Calculations on the (110) surface plane of ordered Mg0.5Zn0.5Te [I-42d] (11.1 Å thick layer) with PBEsol yield a calculated smallest direct gap of 2.090 eV.
With mBEEF, we obtain for a sheet of CrPO5 an ionization energy of 8.0 eV.
With PBEsol, we obtain for a neutral S vacancy (site 3 of 5) in a sheet of Hf2TiS5Se (27-atom cell, from the pure elements) (remark: doubtful) an energy of formation of 2.7 eV.
With PBEsol, we obtain for Mn2Pd6Ag [C2/m] (remark: not the ground state) a density of states within about 0.2 eV of the Fermi energy of 0.657 states/eV per atom, a degree of spin polarisation around E_F of 2.42 %, a Hill-averaged shear modulus G_H of 59.42 GPa, an isotropic Young's modulus in the Voigt–Reuss–Hill (VRH) scheme of 159.6 GPa, a highest spin magnetic moment among all atomic sites of 3.988 μB and a Poisson's ratio (Hill) of 0.343.
Calculations on Nb2Ru6B [Fm-3m] with r²SCAN+D3(BJ)-ATM yield a density of states within about 0.2 eV of the Fermi energy of 0.604 states/eV per atom.
With HLE16, we obtain for the (10-10) surface plane of RbTlI2 [R-3m] (7.2 Å thick layer) a calculated electronic band gap of 3.2 eV.
With PET-OMat-S (machine-learned potential), we obtain for PuB12 [Fm-3m] an E_f of -0.2 eV atom⁻¹.
Calculations on the (101) surface of AgCuGa4 [P4/mmm] (3.4 Å film) with r²SCAN yield a work function φ of 4.4 eV.
With r²SCAN, we obtain for a neutral Se vacancy (next to 6 Sn) in InSn3Se4 [P4/mmm] (32-atom host supercell) a mean outward relaxation of the nearest neighbours around the defect of -0.093 angstrom and a greatest distance moved by any host atom of 0.131 angstrom.
With PBEsol, we obtain for the (111) surface of Fe [Fm-3m] (5.9 Å film) (remark: doubtful) a highest spin magnetic moment among all atomic sites of 1.326 μB.
Calculations on HfTiTe4 [P2/m] with MS-B86bl (remark: doubtful) yield a density of states within about 0.4 eV of the Fermi energy of 0.360 states/eV per atom.
With HSE06, we obtain for Cd3Zn5Se4Te4 [R3m] a calculated maximum gap around the Fermi energy of 0.929 eV and a calculated occupied-unoccupied gap of 0.929 eV.
With HSE06, we obtain for the (11-20) surface plane of PbSnO3 [R-3] (8.2 Å thick layer) a CBM depth below vacuum of 2.8 eV.
With r²SCAN, we obtain for the (100) surface of PdNiP [P4/nmm] (3.6 Å film) an average nearest-neighbor distance ⟨d_NN⟩ of 2.255 angstrom, a film thickness t from the outermost nuclear positions of 1.755 angstrom and a smallest interatomic separation of 2.182 angstrom.
Calculations on a neutral Hg vacancy (next to 1 Se and 3 Te) in Cd2Hg4Se3Te3 [Cm] (pure-element reservoirs, 36-atom supercell) with PBEsol yield an energy of formation of 1.7 eV.
Calculations on a (110)-cut slab of Ta5Mo4Co (~9 Å thick) with PBEsol yield a calculated electronic band gap of 0.0 eV.
Calculations on MgIn8 [I4/mmm] with HSE06 (remark: without LO-TO splitting) yield a highest-frequency Γ mode without LO–TO splitting of 150 1/cm.
With HSE06, we obtain for the (010) surface plane of La3In2 [Immm] (7.4 Å thick layer) (remark: doubtful) a work function φ of 3.9 eV.
With HSE06+D3(BJ), we obtain for W2S3Te [P3m1] a calculated maximum gap around the Fermi energy of 0.231 eV and a calculated occupied-unoccupied gap of 0.231 eV.
Calculations on an isolated sheet of TiHfTaSe6 [Cm] (2 monolayers) with r²SCAN+D3(BJ) yield a work function φ of 5.1 eV.
Calculations on a neutral Ge vacancy (site 2 of 2) in SrGe2 [R-3m] (24-atom cell) with HSE06 yield a calculated maximum gap around the Fermi energy of 0.219 eV and a calculated occupied-unoccupied gap of 0.219 eV.
With HSE06, we obtain for a neutral Se-on-Te antisite defect (site 1 of 3) in a sheet of InGa5Te3Se3 (pure-element reservoirs, 36-atom supercell) (remark: doubtful: it includes the strain energy of another functional's geometry) an energy of formation of -0.5 eV.
Calculations on the (110) surface plane of La2OSe2 [Cmc21] (16.1 Å thick layer) with HSE06 yield a calculated smallest direct gap of 2.428 eV.
Calculations on the (010) surface plane of ZrTiTe3 [P21/m] (3.8 Å thick layer) with PET-MAD-S 1.6 (machine-learned potential) yield a surface energy per unit area of 0.4 J m-2.
Calculations on a neutral Pb interstitial in PbBrI [R-3m] (24-atom cell) with GW (G₀W₀@PBEsol) (remark: doubtful) yield a calculated maximum gap around the Fermi energy of 1.283 eV.
With LDA, we obtain for a sheet of Mg2SeI2 [P-3m1] (1 layer) a calculated smallest direct gap of 2.917 eV.
Calculations on the (110) surface of RhPtPd2Ga2 [Pmc21] (7.2 Å film) with HSE06 yield a work function φ of 4.6 eV.
Calculations on the (100) surface plane of BaAuZnGa2 [I-4m2] (4.6 Å thick layer) with PBEsol yield a density of states within about 0.2 eV of the Fermi energy of 0.672 states/eV per atom.
Calculations on an isolated sheet of InTe [R-3m] (3 monolayers) with r²SCAN+D3(BJ) yield a CBM depth below vacuum of 4.0 eV.
With r²SCAN, we obtain for a neutral Cu vacancy in Sc4PdCu2Ga [R-3m] (32-atom host supercell) a mean outward relaxation of the nearest neighbours around the defect of -0.008 angstrom and a greatest distance moved by any host atom of 0.140 angstrom.
With r²SCAN, we obtain for the (001) surface plane of Ti3Ni [Cmcm] (8.2 Å thick layer) an average nearest-neighbor distance ⟨d_NN⟩ of 2.450 angstrom, a film thickness t from the outermost nuclear positions of 6.094 angstrom and a smallest interatomic separation of 2.355 angstrom.
With HSE06, we obtain for a neutral vanadium vacancy in V6IrAl [Pm-3] (pure-element reservoirs, 32-atom supercell) (remark: doubtful: it includes the strain energy of another functional's geometry) an energy of formation of 3.4 eV.